Computed values

a collision-limit estimate on ωB97M-V//PBE0-D3(BJ) run on gas-phase reaction Sc(iPr)3 → Sc(iPr)2 + iPr (remark: not checked against measurements) finished: log10 of the upper-bound first-order rate constant (s⁻¹) in the high-pressure limit at 400 °C = -1.3
r2SCAN+rVV10 run on clean β-Ga2O3(010) surface, etch step COF2(g) → COF (on 1 Ga and 1 O) + F (on 2 Ga), with the surface's Ga-O parted (COF2 breaking its C-F bond), 1.37 nm² cell (remark: the surface is metastable, as it has a lower form) finished: highest occupied level of the slab relative to the vacuum level before reaction = -6.44 eV, vacuum-aligned LUMO level of the starting slab = -4.57 eV, Δμ⊥ per cell (initial surface → adsorbed products, outward positive) = 0.03 e Å
RPBE on r2SCAN geometries run on substitutional Sn on the Ru site in amorphous Ru70Ta30, mean over sites (remark: not checked against measurements; a learned potential made the glass; other atoms move most in some hops; sites were chosen for an easy hop of the host's atom) finished: ΔE‡ for the hop into a neighboring Ru vacancy = 0.16 eV
ωB97M-V/SMD//B3LYP-D4 run on second transition state in the aqueous cleavage of the Si-O bond of Si(CH3)2(OH)-OH (a cluster model of a low-k organosilicate) by OH⁻, 3 further explicit waters, etchant at 1 mol/L, associative path; at this point: Si-O breaks finished: Wiberg bond index of the Si–O bond to the leaving group = 0.22, IAO net charge q(Si) of the central atom = 1.69 e, IAO-derived partial atomic charge on the O being displaced = -0.89 e
r2SCAN+rVV10 run on clean Ir(111) surface, band of the rock of CH2 bonded to C and Zn (mixed with the rock of CH3 bonded to C; one mode per cell) at the reacting site before the step ZnEt* → Zn* + Et* (earlier: ZnEt2 dissociates at its bond to Et), 1.0 nm² cell (remark: noisy force constants) finished: share of the assigned vibration in the band = 73 %
DD-r2SCAN run on sinoite (disilicon dinitride oxide), N-on-O antisite defect, net spin 1 μB at charge 0 and 0 μB at charge -1 finished: charge-state transition level (-/0) referenced to the VBM = 3.07 eV, charge-state transition level (-/0) under the CBM = 4.98 eV
r2SCAN+rVV10 run on clean Ge(001)-(2×1), neutral Te atom on Ge's site, 1.28 nm² cell (remark: this method missed its lab check; may include the trapping of the dopant's carrier) finished: ΔE(9→2), negative when favorable = -1.69 eV, E_seg(9→3), site below a dimer row, negative = favourable = -1.09 eV, energy change on moving the atom from the ninth to the fourth layer, between dimer rows = -0.61 eV, ΔE_seg (L9 → L6), <0 favourable = -0.27 eV
r2SCAN+rVV10 run on Co_3/m-ZrO2(-111) (clean surface), lowest form found, unreacted with the surface (remark: this method missed its lab check; rests on an intact structure that is metastable against reacting with the surface) finished: Eb/n relative to isolated adatoms (positive = attractive) = 0.92 eV, dissociation energy for loss of one atom as an isolated adatom = 1.40 eV